Formula; Symmetry; System; lab value; Method; Remark; Computed energy band gap [eV]
Au-Ag-Ga compound Au2AgGa; R-3m; -; -; LDA; -; 0.00
gallium mononitride (GaN); R3m; at 2.5 GPa; GaN (P63mc) at ambient pressure: band gap 3.44 eV (direct); HSE06; -; 3.18
stannite-type copper cadmium tin sulphide; -; +3.6% uniaxial strain along [100]; unstrained Cu2CdSnS4 (stannite, I-42m): band gap 1.29 eV (direct); HSE06; -; 1.13
Cd-Au-Al compound CdAu2Al; P4/mmm; -; -; SCAN+rVV10; -; 0.00
magnesium cadmium zinc selenide (MgCd2ZnSe4); Pm; at 1 GPa; -; r2SCAN; -; 1.66
barium strontium germanide (BaSrGe); F-43m; on the lattice of BaSrSi; -; LC-ωPBE; doubtful; 4.55
GaBP2; Cm; -; -; HSEsol; -; 1.23
InAlSeS; P3m1; -; -; TPSSh; -; 2.10